{"formula": "C49 HfSi2", "sg": "Cmcm", "case": "r2SCAN structure, axes c < a < b", "xc": "r2SCAN + Boltzmann transport with a constant relaxation time", "remark": "this method missed its lab check on Hall coefficients for a constant mean free path; so anisotropic that a polycrystal's value can lie far from the mean", "ordinary low-field Hall coefficient RH for B ∥ a at 295 K (negative for electrons) [×10⁻¹⁰ m³/C]": -17.0, "ordinary low-field Hall coefficient RH for B ∥ b at 295 K (negative for electrons) [×10⁻¹⁰ m³/C]": -2.24, "initial slope dρ_H/dB of the ordinary Hall resistivity at 295 K for B ∥ c (negative if electron-like) [×10⁻¹⁰ m³/C]": -19.8, "direction-averaged ordinary low-field Hall coefficient RH at 295 K (negative for electrons) [×10⁻¹⁰ m³/C]": -13.0}
{"formula": "Y3Ru", "sg": "Pnma", "case": "r2SCAN structure, axes c < a < b", "xc": "r2SCAN+SOC + Boltzmann transport with a constant relaxation time", "remark": "the same calculation in r2SCAN missed its lab check on Hall coefficients for a constant mean free path", "ordinary low-field Hall coefficient RH for B ∥ a at 295 K (negative for electrons) [×10⁻¹⁰ m³/C]": -7.39, "ordinary low-field Hall coefficient RH for B ∥ b at 295 K (negative for electrons) [×10⁻¹⁰ m³/C]": -7.65, "initial slope dρ_H/dB of the ordinary Hall resistivity at 295 K for B ∥ c (negative if electron-like) [×10⁻¹⁰ m³/C]": 2.57, "direction-averaged ordinary low-field Hall coefficient RH at 295 K (negative for electrons) [×10⁻¹⁰ m³/C]": -4.16}
{"formula": "bcc vanadium", "case": "cell and coordinates from the r²SCAN meta-GGA", "xc": "LAK + Boltzmann transport with a constant mean free path", "remark": "the same calculation in r2SCAN missed its lab check", "low-field ordinary Hall constant at 295 K (positive if hole-like) [×10⁻¹⁰ m³/C]": 0.704}
{"formula": "orthorhombic YNi4Si", "sg": "Cmmm", "case": "r2SCAN-optimized geometry with lattice parameters c < a < b", "xc": "LAK + Boltzmann transport with a constant mean free path", "remark": "the same calculation in r2SCAN missed its lab check", "ordinary low-field Hall coefficient RH for B ∥ a at 295 K (negative for electrons) [×10⁻¹⁰ m³/C]": 0.890, "ordinary low-field Hall coefficient RH for B ∥ b at 295 K (negative for electrons) [×10⁻¹⁰ m³/C]": 0.379, "initial slope dρ_H/dB of the ordinary Hall resistivity at 295 K for B ∥ c (negative if electron-like) [×10⁻¹⁰ m³/C]": -0.526, "direction-averaged ordinary low-field Hall coefficient RH at 295 K (negative for electrons) [×10⁻¹⁰ m³/C]": 0.248}
{"formula": "tetragonal LaRh2Ge2", "sg": "I4/mmm", "case": "cell and coordinates from the r²SCAN meta-GGA", "xc": "LAK + Boltzmann transport with a constant mean free path", "remark": "the same calculation in r2SCAN missed its lab check; a component's sign depends on the scattering that is assumed; so anisotropic that a polycrystal's value can lie far from the mean", "ordinary low-field Hall coefficient RH for B ∥ a at 295 K (negative for electrons) [×10⁻¹⁰ m³/C]": 3.44, "initial slope dρ_H/dB of the ordinary Hall resistivity at 295 K for B ∥ c (negative if electron-like) [×10⁻¹⁰ m³/C]": -5.12, "direction-averaged ordinary low-field Hall coefficient RH at 295 K (negative for electrons) [×10⁻¹⁰ m³/C]": 0.590}
{"formula": "monoclinic cobalt monogermanide", "sg": "C2/m", "case": "structure optimized with r2SCAN, axes chosen so that a > c > b", "xc": "r2SCAN+SOC + Boltzmann transport with a constant relaxation time", "remark": "the same calculation in r2SCAN missed its lab check on Hall coefficients for a constant mean free path; so anisotropic that a polycrystal's value can lie far from the mean", "direction-averaged ordinary low-field Hall coefficient RH at 295 K (negative for electrons) [×10⁻¹⁰ m³/C]": 0.410}
{"formula": "cubic Lu3SnC", "sg": "Pm-3m", "case": "cell and coordinates from the r²SCAN meta-GGA", "xc": "r2SCAN + Boltzmann transport with a constant mean free path", "remark": "this method missed its lab check", "low-field ordinary Hall constant at 295 K (positive if hole-like) [×10⁻¹⁰ m³/C]": -6.42}
{"formula": "Ir2ZnB2", "sg": "I4/mmm", "case": "r2SCAN structure", "xc": "r2SCAN + Boltzmann transport with a constant relaxation time", "remark": "this method missed its lab check on Hall coefficients for a constant mean free path; so anisotropic that a polycrystal's value can lie far from the mean", "ordinary low-field Hall coefficient RH for B ∥ a at 295 K (negative for electrons) [×10⁻¹⁰ m³/C]": 33.8, "initial slope dρ_H/dB of the ordinary Hall resistivity at 295 K for B ∥ c (negative if electron-like) [×10⁻¹⁰ m³/C]": -1.10, "direction-averaged ordinary low-field Hall coefficient RH at 295 K (negative for electrons) [×10⁻¹⁰ m³/C]": 22.2}
{"formula": "hexagonal Lu3Ni8Al", "sg": "P63/mmc", "case": "cell and coordinates from the r²SCAN meta-GGA", "xc": "PBEsol + Boltzmann transport with a constant relaxation time", "remark": "the same calculation in r2SCAN missed its lab check on Hall coefficients for a constant mean free path", "ordinary low-field Hall coefficient RH for B ∥ a at 295 K (negative for electrons) [×10⁻¹⁰ m³/C]": -3.65, "initial slope dρ_H/dB of the ordinary Hall resistivity at 295 K for B ∥ c (negative if electron-like) [×10⁻¹⁰ m³/C]": 12.4, "direction-averaged ordinary low-field Hall coefficient RH at 295 K (negative for electrons) [×10⁻¹⁰ m³/C]": 1.69}
{"formula": "cubic AgCd", "sg": "Pm-3m", "case": "cell and coordinates from the r²SCAN meta-GGA", "xc": "LAK + Boltzmann transport with a constant mean free path", "remark": "the same calculation in r2SCAN missed its lab check; the lattice has imaginary phonons at 295 K in one or more functionals; the mean Hall coefficient's sign depends on the scattering that is assumed", "low-field ordinary Hall constant at 295 K (positive if hole-like) [×10⁻¹⁰ m³/C]": 0.541}
{"formula": "BaPtSn3", "sg": "I4mm", "case": "r2SCAN structure", "xc": "r2SCAN+SOC + Boltzmann transport with a constant mean free path", "remark": "the same calculation in r2SCAN missed its lab check", "ordinary low-field Hall coefficient RH for B ∥ a at 295 K (negative for electrons) [×10⁻¹⁰ m³/C]": 0.612, "initial slope dρ_H/dB of the ordinary Hall resistivity at 295 K for B ∥ c (negative if electron-like) [×10⁻¹⁰ m³/C]": 2.78, "direction-averaged ordinary low-field Hall coefficient RH at 295 K (negative for electrons) [×10⁻¹⁰ m³/C]": 1.33}
{"formula": "cubic Laves phase TaBe2", "case": "cell and coordinates from the r²SCAN meta-GGA", "xc": "LAK + Boltzmann transport with a constant relaxation time", "remark": "the same calculation in r2SCAN missed its lab check on Hall coefficients for a constant mean free path; the mean Hall coefficient's sign depends on the scattering that is assumed", "low-field ordinary Hall constant at 295 K (positive if hole-like) [×10⁻¹⁰ m³/C]": 1.13}
{"formula": "Cu3Au-type ScIr3", "case": "cell and coordinates from the r²SCAN meta-GGA", "xc": "PBEsol + Boltzmann transport with a constant mean free path", "remark": "the same calculation in r2SCAN missed its lab check", "low-field ordinary Hall constant at 295 K (positive if hole-like) [×10⁻¹⁰ m³/C]": 0.460}
{"formula": "rhombohedral NbBe3", "sg": "R-3m", "case": "cell and coordinates from the r²SCAN meta-GGA", "xc": "r2SCAN+SOC + Boltzmann transport with a constant mean free path", "remark": "the same calculation in r2SCAN missed its lab check", "ordinary low-field Hall coefficient RH for B ∥ a at 295 K (negative for electrons) [×10⁻¹⁰ m³/C]": -4.58, "initial slope dρ_H/dB of the ordinary Hall resistivity at 295 K for B ∥ c (negative if electron-like) [×10⁻¹⁰ m³/C]": -3.55, "direction-averaged ordinary low-field Hall coefficient RH at 295 K (negative for electrons) [×10⁻¹⁰ m³/C]": -4.24}
{"formula": "hexagonal InTaS2", "sg": "P-6m2", "case": "cell and coordinates from the r²SCAN meta-GGA", "xc": "r2SCAN + Boltzmann transport with a constant mean free path", "remark": "this method missed its lab check; a component's sign depends on the scattering that is assumed; so anisotropic that a polycrystal's value can lie far from the mean", "ordinary low-field Hall coefficient RH for B ∥ a at 295 K (negative for electrons) [×10⁻¹⁰ m³/C]": 5.14, "initial slope dρ_H/dB of the ordinary Hall resistivity at 295 K for B ∥ c (negative if electron-like) [×10⁻¹⁰ m³/C]": 2.58, "direction-averaged ordinary low-field Hall coefficient RH at 295 K (negative for electrons) [×10⁻¹⁰ m³/C]": 4.29}
{"formula": "β-LiPb", "case": "cell and coordinates from the r²SCAN meta-GGA", "xc": "PBEsol + Boltzmann transport with a constant relaxation time", "remark": "the same calculation in r2SCAN missed its lab check on Hall coefficients for a constant mean free path; the lattice has imaginary phonons at 295 K in one or more functionals", "low-field ordinary Hall constant at 295 K (positive if hole-like) [×10⁻¹⁰ m³/C]": -0.236}
{"formula": "SrRh2As2", "sg": "I4/mmm", "case": "r2SCAN structure", "xc": "PBEsol + Boltzmann transport with a constant relaxation time", "remark": "the same calculation in r2SCAN missed its lab check on Hall coefficients for a constant mean free path; the mean Hall coefficient's sign depends on the scattering that is assumed", "ordinary low-field Hall coefficient RH for B ∥ a at 295 K (negative for electrons) [×10⁻¹⁰ m³/C]": 0.637, "initial slope dρ_H/dB of the ordinary Hall resistivity at 295 K for B ∥ c (negative if electron-like) [×10⁻¹⁰ m³/C]": 0.648, "direction-averaged ordinary low-field Hall coefficient RH at 295 K (negative for electrons) [×10⁻¹⁰ m³/C]": 0.640}
{"formula": "hexagonal YMgTl", "sg": "P-62m", "case": "cell and coordinates from the r²SCAN meta-GGA", "xc": "PBEsol + Boltzmann transport with a constant mean free path", "remark": "the same calculation in r2SCAN missed its lab check; the mean Hall coefficient's sign depends on the scattering that is assumed; so anisotropic that a polycrystal's value can lie far from the mean", "ordinary low-field Hall coefficient RH for B ∥ a at 295 K (negative for electrons) [×10⁻¹⁰ m³/C]": -68.4, "initial slope dρ_H/dB of the ordinary Hall resistivity at 295 K for B ∥ c (negative if electron-like) [×10⁻¹⁰ m³/C]": 57.4, "direction-averaged ordinary low-field Hall coefficient RH at 295 K (negative for electrons) [×10⁻¹⁰ m³/C]": -26.4}
{"formula": "trigonal YAl2Ge2", "sg": "P-3m1", "case": "cell and coordinates from the r²SCAN meta-GGA", "xc": "HSE06 + Boltzmann transport with a constant mean free path", "remark": "the same calculation in r2SCAN missed its lab check; so anisotropic that a polycrystal's value can lie far from the mean", "ordinary low-field Hall coefficient RH for B ∥ a at 295 K (negative for electrons) [×10⁻¹⁰ m³/C]": -8.17, "initial slope dρ_H/dB of the ordinary Hall resistivity at 295 K for B ∥ c (negative if electron-like) [×10⁻¹⁰ m³/C]": -1.55, "direction-averaged ordinary low-field Hall coefficient RH at 295 K (negative for electrons) [×10⁻¹⁰ m³/C]": -5.96}
{"formula": "cubic Nb3Al2C", "sg": "P4132", "case": "cell and coordinates from the r²SCAN meta-GGA", "xc": "LAK + Boltzmann transport with a constant mean free path", "remark": "the same calculation in r2SCAN missed its lab check", "low-field ordinary Hall constant at 295 K (positive if hole-like) [×10⁻¹⁰ m³/C]": -11.8}
{"formula": "Nb3Ga2", "sg": "P4/mbm", "case": "r2SCAN structure", "xc": "r2SCAN+SOC + Boltzmann transport with a constant mean free path", "remark": "the same calculation in r2SCAN missed its lab check; so anisotropic that a polycrystal's value can lie far from the mean", "ordinary low-field Hall coefficient RH for B ∥ a at 295 K (negative for electrons) [×10⁻¹⁰ m³/C]": 6.33, "initial slope dρ_H/dB of the ordinary Hall resistivity at 295 K for B ∥ c (negative if electron-like) [×10⁻¹⁰ m³/C]": -3.72, "direction-averaged ordinary low-field Hall coefficient RH at 295 K (negative for electrons) [×10⁻¹⁰ m³/C]": 2.98}
{"formula": "NiB", "sg": "Cmcm", "case": "r2SCAN structure, axes a < c < b", "xc": "HSE06 + Boltzmann transport with a constant relaxation time", "remark": "the same calculation in r2SCAN missed its lab check on Hall coefficients for a constant mean free path", "ordinary low-field Hall coefficient RH for B ∥ a at 295 K (negative for electrons) [×10⁻¹⁰ m³/C]": 0.407, "ordinary low-field Hall coefficient RH for B ∥ b at 295 K (negative for electrons) [×10⁻¹⁰ m³/C]": 2.76, "initial slope dρ_H/dB of the ordinary Hall resistivity at 295 K for B ∥ c (negative if electron-like) [×10⁻¹⁰ m³/C]": 1.12, "direction-averaged ordinary low-field Hall coefficient RH at 295 K (negative for electrons) [×10⁻¹⁰ m³/C]": 1.43}
{"formula": "orthorhombic ScAlGe", "sg": "Cmcm", "case": "r2SCAN-optimized geometry with lattice parameters a < c < b", "xc": "LAK + Boltzmann transport with a constant relaxation time", "remark": "the same calculation in r2SCAN missed its lab check on Hall coefficients for a constant mean free path; a component's sign depends on the scattering that is assumed", "ordinary low-field Hall coefficient RH for B ∥ a at 295 K (negative for electrons) [×10⁻¹⁰ m³/C]": -0.209, "ordinary low-field Hall coefficient RH for B ∥ b at 295 K (negative for electrons) [×10⁻¹⁰ m³/C]": -2.94, "initial slope dρ_H/dB of the ordinary Hall resistivity at 295 K for B ∥ c (negative if electron-like) [×10⁻¹⁰ m³/C]": 6.70, "direction-averaged ordinary low-field Hall coefficient RH at 295 K (negative for electrons) [×10⁻¹⁰ m³/C]": 1.18}
{"formula": "C15 CuBe2", "case": "cell and coordinates from the r²SCAN meta-GGA", "xc": "PBEsol + Boltzmann transport with a constant relaxation time", "remark": "the same calculation in r2SCAN missed its lab check on Hall coefficients for a constant mean free path; the mean Hall coefficient's sign depends on the scattering that is assumed", "low-field ordinary Hall constant at 295 K (positive if hole-like) [×10⁻¹⁰ m³/C]": -0.219}
{"formula": "Ca5Pd2", "sg": "C2/c", "case": "r2SCAN structure, axes b < c < a", "xc": "PBEsol + Boltzmann transport with a constant mean free path", "remark": "the same calculation in r2SCAN missed its lab check", "direction-averaged ordinary low-field Hall coefficient RH at 295 K (negative for electrons) [×10⁻¹⁰ m³/C]": -2.76}
{"formula": "Pd3Si", "sg": "Pnma", "case": "r2SCAN structure, axes c < a < b", "xc": "PBEsol + Boltzmann transport with a constant relaxation time", "remark": "the same calculation in r2SCAN missed its lab check on Hall coefficients for a constant mean free path", "ordinary low-field Hall coefficient RH for B ∥ a at 295 K (negative for electrons) [×10⁻¹⁰ m³/C]": 13.8, "ordinary low-field Hall coefficient RH for B ∥ b at 295 K (negative for electrons) [×10⁻¹⁰ m³/C]": -8.89, "initial slope dρ_H/dB of the ordinary Hall resistivity at 295 K for B ∥ c (negative if electron-like) [×10⁻¹⁰ m³/C]": 8.97, "direction-averaged ordinary low-field Hall coefficient RH at 295 K (negative for electrons) [×10⁻¹⁰ m³/C]": 4.64}
{"formula": "orthorhombic Lu5Ni2In4", "sg": "Pbam", "case": "r2SCAN-optimized geometry with lattice parameters c < a < b", "xc": "LAK + Boltzmann transport with a constant relaxation time", "remark": "the same calculation in r2SCAN missed its lab check on Hall coefficients for a constant mean free path; so anisotropic that a polycrystal's value can lie far from the mean", "ordinary low-field Hall coefficient RH for B ∥ a at 295 K (negative for electrons) [×10⁻¹⁰ m³/C]": -1.34, "ordinary low-field Hall coefficient RH for B ∥ b at 295 K (negative for electrons) [×10⁻¹⁰ m³/C]": 2.17, "initial slope dρ_H/dB of the ordinary Hall resistivity at 295 K for B ∥ c (negative if electron-like) [×10⁻¹⁰ m³/C]": -3.91, "direction-averaged ordinary low-field Hall coefficient RH at 295 K (negative for electrons) [×10⁻¹⁰ m³/C]": -1.03}
{"formula": "TaGa3", "sg": "I4/mmm", "case": "r2SCAN structure", "xc": "r2SCAN+SOC + Boltzmann transport with a constant mean free path", "remark": "the same calculation in r2SCAN missed its lab check; the mean Hall coefficient's sign depends on the scattering that is assumed", "ordinary low-field Hall coefficient RH for B ∥ a at 295 K (negative for electrons) [×10⁻¹⁰ m³/C]": -34.6, "initial slope dρ_H/dB of the ordinary Hall resistivity at 295 K for B ∥ c (negative if electron-like) [×10⁻¹⁰ m³/C]": 14.3, "direction-averaged ordinary low-field Hall coefficient RH at 295 K (negative for electrons) [×10⁻¹⁰ m³/C]": -18.3}
{"formula": "KZrS2", "sg": "R-3m", "case": "r2SCAN structure", "xc": "r2SCAN+SOC + Boltzmann transport with a constant relaxation time", "remark": "the same calculation in r2SCAN missed its lab check on Hall coefficients for a constant mean free path; the lattice has imaginary phonons at 295 K in one or more functionals; so anisotropic that a polycrystal's value can lie far from the mean", "ordinary low-field Hall coefficient RH for B ∥ a at 295 K (negative for electrons) [×10⁻¹⁰ m³/C]": -4.20, "initial slope dρ_H/dB of the ordinary Hall resistivity at 295 K for B ∥ c (negative if electron-like) [×10⁻¹⁰ m³/C]": -2.94, "direction-averaged ordinary low-field Hall coefficient RH at 295 K (negative for electrons) [×10⁻¹⁰ m³/C]": -3.78}
{"formula": "hexagonal Zr3Cu4Ge2", "sg": "P-62m", "case": "cell and coordinates from the r²SCAN meta-GGA", "xc": "PBEsol + Boltzmann transport with a constant relaxation time", "remark": "the same calculation in r2SCAN missed its lab check on Hall coefficients for a constant mean free path", "ordinary low-field Hall coefficient RH for B ∥ a at 295 K (negative for electrons) [×10⁻¹⁰ m³/C]": -1.69, "initial slope dρ_H/dB of the ordinary Hall resistivity at 295 K for B ∥ c (negative if electron-like) [×10⁻¹⁰ m³/C]": 2.22, "direction-averaged ordinary low-field Hall coefficient RH at 295 K (negative for electrons) [×10⁻¹⁰ m³/C]": -0.384}
{"formula": "tetragonal HfAg", "sg": "P4/nmm", "case": "cell and coordinates from the r²SCAN meta-GGA", "xc": "LAK + Boltzmann transport with a constant mean free path", "remark": "the same calculation in r2SCAN missed its lab check; a component's sign depends on the scattering that is assumed", "ordinary low-field Hall coefficient RH for B ∥ a at 295 K (negative for electrons) [×10⁻¹⁰ m³/C]": 1.69, "initial slope dρ_H/dB of the ordinary Hall resistivity at 295 K for B ∥ c (negative if electron-like) [×10⁻¹⁰ m³/C]": 0.769, "direction-averaged ordinary low-field Hall coefficient RH at 295 K (negative for electrons) [×10⁻¹⁰ m³/C]": 1.38}
{"formula": "tetragonal LaPd2Ge2", "sg": "I4/mmm", "case": "cell and coordinates from the r²SCAN meta-GGA", "xc": "LAK + Boltzmann transport with a constant mean free path", "remark": "the same calculation in r2SCAN missed its lab check", "ordinary low-field Hall coefficient RH for B ∥ a at 295 K (negative for electrons) [×10⁻¹⁰ m³/C]": 1.88, "initial slope dρ_H/dB of the ordinary Hall resistivity at 295 K for B ∥ c (negative if electron-like) [×10⁻¹⁰ m³/C]": -1.31, "direction-averaged ordinary low-field Hall coefficient RH at 295 K (negative for electrons) [×10⁻¹⁰ m³/C]": 0.816}